First-principles data

* monoclinic ZrO2 (P21/c), F on O's site next to Sc on Zr's site, charge 0, on the O site with 3 Zr at 2.05 to 2.16 Å, atom: Sc with 6 O at 2.06 to 2.32 Å and 1 F at 2.18 Å, part of the defect: PBEsol ΔSCF on r2SCAN geometries (remark: such values missed their lab check, which had only other elements) Sc 2p XPS chemical shift vs. Sc on the Zr site (q = -1) 0.44 eV
* cubic Sc2O3, Zr_Sc, charge -1, on the Sc site with 6 O at 2.08 to 2.16 Å, atom: Sc with 6 O at 2.06 to 2.36 Å, 3.4 Å from the defect: PBEsol ΔSCF on r2SCAN geometries (remark: such values missed their lab check, which had only other elements) Sc 2p binding energy shift with respect to the corresponding site in the pristine bulk -1.64 eV, Sc 2p core-level shift with respect to the site-averaged pristine bulk value -1.66 eV
* wurtzite GaN (P63mc), B on Ga's site next to Sc on Ga's site, charge 0, atom: Sc with 4 N at 2.05 to 2.10 Å, part of the defect: r2SCAN ΔSCF (remark: such values missed their lab check, which had only other elements) Sc 2p XPS chemical shift vs. Sc on the Ga site (q = 0) 0.11 eV, initial-state contribution to the Sc 2p core-level shift relative to substitutional Sc on the Ga site in charge state 0 0.16 eV, final-state screening term in ΔE_B(Sc 2p) relative to Sc_Ga(q = 0) -0.05 eV